Calculated properties

According to DFT (PBEsol), Zr2Ti2Si3Ge [Pm, monoclinic] has a minimum distance from Ti to its nearest neighbors of 2.563 Å and a longest Ti bond length in the first coordination shell of 2.827 Å.

At the DFT (PBE) level, Ti3CoSi8 [Pm-3m, cubic] shows a V/N of 17 A^3/atom.

At the r2SCAN+rVV10 level, CdSiN2 [P-6m2, hexagonal] (using the ZnSiN2 cell parameters) shows a DOS at the Fermi level of 0.352 states/eV per atom.

At the DFT (PBEsol) level, InGa2AlP4 [R3m] shows a V/N of 21 A^3/atom.

At the DFT (PBE) level, an isolated sheet of gold monochloride (biaxial in-plane strain ε = +1%) shows a calculated Eg (direct) of 2.280 eV.

At the PET-OMat-S (machine-learned potential) level, WRu2 [P-3m1] shows a C44 of 58.41 GPa, a VRH Poisson's ratio of 0.387, a longitudinal wave speed cL in a polycrystal of 5.046 km s⁻¹, a polycrystalline transverse sound velocity of 2.167 km s⁻¹ and a Debye temperature from elastic constants of 296.3 K.

At the DFT (PBE) level, Al3As2Sb [I-4m2, tetragonal] shows a C13 of 42.54 GPa, a C33 of 92.00 GPa, a C44 of 45.32 GPa, a VRH Poisson's ratio of 0.247, a Vickers hardness HV from an empirical formula of 5.465 GPa and a longitudinal wave speed cL in a polycrystal of 5.333 km s⁻¹.

At the DFT (PBE) level, Sn2AuIn [Fm-3m, cubic] shows an E_form of 0.0 eV per atom.